Calculated properties

The (101) face of Bi2O2S (space group I4/mmm, #139) (7.3 Å film) was studied in r2SCAN+D3(BJ) (remark: doubtful: it includes the strain energy of another functional's geometry), where its specific surface energy equals 0.60 J m⁻².
The (0001) face of Ru3Ga (space group P63/mmc, #194) (8.6 Å film) was studied in PET-OMAD-S (machine-learned potential), where its specific surface energy equals 1.97 J m⁻².
Within DFT (PBE), the (10-10) face of fully lithiated graphite (LiC6) (14.9 Å film) (remark: doubtful: it includes the strain energy of another functional's geometry) is found to have a specific surface energy of 3.82 J m⁻².
The (11-20) face of ordered In0.5Al0.5N (space group P3m1, #156) (10.0 Å film) was studied in PBE+D3 (remark: doubtful: it includes the strain energy of another functional's geometry), where its specific surface energy equals 1.52 J m⁻².
Within DFT (PBE), the (110) surface of Al (space group Fm-3m) (12.8 Å film) (remark: doubtful: it includes the strain energy of another functional's geometry) is found to have a specific surface energy of 0.98 J m⁻². Experiment gives Al (Fm-3m) a mean surface energy of 1.14 J/m² (at 23-32% of melting temperature, possibly oxidized surface, void annealing).
Within PET-MAD-S 1.6 (machine-learned potential), the (100) surface of YSc2InN4 (space group I-4m2) (9.2 Å film) is found to have a specific surface energy of 1.13 J m⁻².
The (010) face of MgCd2C3N6 (space group C2/m, #12) (10.3 Å film) was studied in SevenNet-0 (machine-learned potential), where its specific surface energy equals 0.37 J m⁻².
The (100) face of ThCr2Si2-type BaPd2As2 (6.7 Å film) was studied in SevenNet-l3i5 (machine-learned potential), where its specific surface energy equals 0.51 J m⁻².
The (100) face of LaNi2P2 (space group I4/mmm, #139) (4.0 Å film) was studied in DFT (PBE), where its specific surface energy equals 1.23 J m⁻².
The (101) face of CuAu-type MgIn (13.1 Å film) was studied in DFT (PBEsol) (remark: doubtful: it includes the strain energy of another functional's geometry), where its specific surface energy equals 0.57 J m⁻².
Within PET-OMAD-S (machine-learned potential), the (11-20) face of AlBP2 (space group P3m1, #156) (10.5 Å film) is found to have a specific surface energy of 0.70 J m⁻².
Within DFT (PBE), the (110) face of TiNbRu2 (space group Fm-3m, #225) (8.8 Å film) is found to have a specific surface energy of 2.10 J m⁻².
Within PBEsol+D3(BJ), the (11-20) surface of CdZnTe2 (space group R3m) (8.8 Å film) (remark: doubtful: it includes the strain energy of another functional's geometry) is found to have a specific surface energy of 0.52 J m⁻².
The (10-10) face of TiVC2 (space group R-3m, #166) (3.5 Å film) was studied in DFT (PBE), where its specific surface energy equals 2.82 J m⁻².
Within DFT (PBEsol), the (11-20) face of SnGeSeTe (space group R3m, #160) (8.5 Å film) (remark: doubtful: it includes the strain energy of another functional's geometry) is found to have a specific surface energy of 0.33 J m⁻².
Within PET-MAD-S 1.6 (machine-learned potential), the (010) face of Ta2NbCN2 (space group Amm2, #38) (9.2 Å film) is found to have a specific surface energy of 3.17 J m⁻².
The (001) face of RuIn3 (space group P42/mnm, #136) (10.8 Å film) was studied in TPSS (remark: doubtful: it includes the strain energy of another functional's geometry), where its specific surface energy equals 1.40 J m⁻².
Within DFT (PBE), the (110) face of TiN (4.5 Å film) is found to have a specific surface energy of 2.80 J m⁻².
Within DFT (PBEsol), the (110) face of B2 CoGa (space group Pm-3m, #221) (8.1 Å film) (remark: doubtful: it includes the strain energy of another functional's geometry) is found to have a specific surface energy of 1.82 J m⁻².
The (001) surface of Mg2ZnO3 (space group Immm) (4.5 Å film) was studied in PW91, where its specific surface energy equals 2.39 J m⁻².
Within DFT (PBEsol), the (110) face of NaCl-type GdN (10.4 Å film) is found to have a specific surface energy of 1.96 J m⁻².
Within MS2, the (100) face of NaAlGe (space group P4/nmm, #129) (6.3 Å film) (remark: doubtful: it includes the strain energy of another functional's geometry) is found to have a specific surface energy of 0.71 J m⁻².
Within MACE-MPA-0 (machine-learned potential), the (11-20) surface of Pb5S3Te2 (space group R-3m) (4.3 Å film) is found to have a specific surface energy of 0.14 J m⁻².
The (100) surface of SnSiO4 (space group P-421m) (6.8 Å film) was studied in DFT (r2SCAN), where its specific surface energy equals 1.12 J m⁻².